DFT results

[B3LYP-D4/C-PCM with 12 explicit outer waters] aqueous [Cu(C₃H₁₀N₂)(H₂O)₃]²⁺ ion, square pyramidal, doublet, ligand bound by 2 amine N; ligand, in any protonation state: 1,3-diaminopropane: mean length of the Cu–N bonds to the ligand's amine donors = 2.022 Å, average Cu–Ow bond distance = 2.116 Å, number of H-bonds donated by the solute to the outer waters = 9, number of H-bonds accepted by the solute from the outer waters = 1
[B3LYP-D4/C-PCM with 12 explicit outer waters] aqueous [Cu(C4H5NO4)(H2O)]⁻, T-shaped, singlet, ligand bound by 1 amine N and 1 carboxyl O; ligand, in any protonation state: iminodiacetate: mean length of the Cu–N bonds to the ligand's amine donors = 1.977 Å, mean length of the Cu–O bonds to the ligand's carboxyl donors = 2.429 Å, average Cu–Ow bond distance = 1.956 Å, number of H-bonds donated by the solute to the outer waters = 2, number of H-bonds accepted by the solute from the outer waters = 9
[B3LYP-D4/C-PCM with 12 explicit outer waters] aqueous [Cu(C₂H₄NO₂)(H₂O)] complex, T-shaped, singlet, ligand bound by 1 amine N and 1 carboxyl O; ligand, in any protonation state: glycinate: mean length of the Cu–N bonds to the ligand's amine donors = 1.954 Å, mean length of the Cu–O bonds to the ligand's carboxyl donors = 2.364 Å, average Cu–Ow bond distance = 1.934 Å, number of H-bonds donated by the solute to the outer waters = 3, number of H-bonds accepted by the solute from the outer waters = 5
[B3LYP-D4/C-PCM with 12 explicit outer waters] aqueous [Cu(C2H8N2)2(H2O)]²⁺, square pyramidal, doublet, ligand bound by 4 amine N; ligand, in any protonation state: ethylenediamine: mean length of the Cu–N bonds to the ligand's amine donors = 2.045 Å, average Cu–Ow bond distance = 2.382 Å, number of H-bonds donated by the solute to the outer waters = 9, number of H-bonds accepted by the solute from the outer waters = 1